First-principles data

* Sb2Te3, two-dimensional structure: GGA-PBEsol electron affinity 4.13 eV
* In2Ga2SSe3, two-dimensional structure: RPBE (remark: doubtful) electron affinity 3.75 eV
* HfS2, two-dimensional structure: r²SCAN electron affinity 5.08 eV
* MoSe2, sheet: HSE06@PBE electron affinity 3.54 eV
* HfSe2, two-dimensional structure, fixed HfS2 cell: HSE06 electron affinity 4.88 eV
* ZrSSe, two-dimensional structure: HSE03 electron affinity 5.06 eV
* NiCl2, two-dimensional structure, -1.2% in-plane biaxial strain: GGA-PBEsol electron affinity 5.31 eV
* BiSbSe3, sheet: LDA (remark: doubtful) electron affinity 5.09 eV